GGA-PBEsol run on TiPtNiZn (I-4m2), -0.75% uniaxial strain along [100] finished: calculated band gap = 0.0 eV
B3LYP+SOC run on trigonal Ga8TeSe7 (P3m1, No. 156), +1.5% uniaxial strain along [11-20] finished: calculated band gap = 1.4 eV
r2SCAN50 run on GeSi3 (R3m) finished: calculated band gap = 2.9 eV
evGW0@r2SCAN run on tetragonal BeGaAlTe4 (I-4, No. 82), +1.6% biaxial strain in the (001) plane finished: calculated band gap = 2.2 eV
LC-ωPBE run on trigonal Ba2CaSe3 (P-3m1, No. 164), on the lattice of Ba2CaTe3 finished: calculated band gap = 7.7 eV
HSE run on orthorhombic ScIr2CuB2 (Cmmm, No. 65) finished: calculated band gap = 0.0 eV
revM11 run on Ca2MgAsSb (Cmc21), at 2 GPa finished: calculated band gap = 6.0 eV
r2SCAN+rVV10 run on monoclinic PtNiSe4 (P2/m, No. 10) finished: calculated band gap = 0.0 eV
GGA-PBEsol run on cubic W6PtAl (Pm-3, No. 200) finished: calculated band gap = 0.0 eV
mTASK run on tetragonal perovskite SrHfO3, +1.5% biaxial strain in the (110) plane, other dimensions held finished: calculated band gap = 5.6 eV; vs lab value: unstrained SrHfO3 (cubic perovskite, Pm-3m): band gap 6.1 eV
BLYP run on Cd6S2Te3Se (Cm) (remark: doubtful: the gap is so narrow that the bands may be crossed or inverted) finished: calculated band gap = 0.1 eV
HSE run on orthorhombic Sc4MgZn3Sn4 (Imm2, No. 44) finished: calculated band gap = 0.0 eV